At the r2SCAN level, P_Si–V_N in beta-Si3N4 (on the N site with 3 Si neighbours at a mean 1.74 Å, net spin 1 μB at charge +1 and 0 μB at charge 0) (remark: one charge is never the lowest (negative U); such energies were too low in their lab check) shows a vertical emission energy if radiative (electron capture at charge +1) of 3.04 eV, a vertical photoionization energy (electron release from charge 0) of 4.79 eV, a vertical emission energy if radiative (hole capture at charge 0) of 0.20 eV and a vertical photoionization energy (hole release from charge +1) of 1.95 eV. According to HISS, In_Hf–Nb_Hf in m-HfO2 (net spin 1 μB at charge -1 and 2 μB at charge -2, in a metastable form at charge -1) (remark: the pair isn't bound at some charges; such values missed their lab check) has a vertical emission energy if radiative (electron capture at charge -1) of 0.29 eV and a vertical photoionization energy (electron release from charge -2) of 2.28 eV. At the DD-r²SCAN level, Ca on Ga's site next to a vacancy of O in beta-Ga2O3 (C2/m) (on the O site with 3 Ga neighbours at a mean 1.91 Å and the Ga site with 6 O neighbours at a mean 2.00 Å, net spin 1 μB at charge 0 and 0 μB at charge -1, in a metastable form at charge -1) (remark: one charge is never the lowest (negative U); such values missed their lab check) shows a vertical emission energy if radiative (electron capture at charge 0) of 0.23 eV and a vertical photoionization energy (electron release from charge -1) of 2.96 eV. At the DD-r²SCAN level, Al_Zr–H_i in HfZrO4 (Pc) (net spin 1 μB at charge -1 and 0 μB at charge -2, in a metastable form at charge -2) (remark: one charge is never the lowest (negative U); the host also self-traps holes; such values missed their lab check) shows a vertical emission energy if radiative (hole capture at charge -2) of 4.99 eV.